| Compound | System | Functional | Remark | Built-in voltage (top electron barrier minus bottom, at zero displacement field) [V] |
|---|---|---|---|---|
| a shorted capacitor of polar (Pca21) Hf0.5Zr0.5O2 (001) between RuAl(110) electrodes | 8 cation planes thick, ordered alloy, CsCl-type RuAl strained to fit the film, abrupt single-domain model, polarization counted from cubic fluorite, with 1/2 O removed for each outermost cation at its top interface | r2SCAN+rVV10 | not checked against measurements; such voltages were far off in lab checks, mostly with the wrong sign | -0.19 |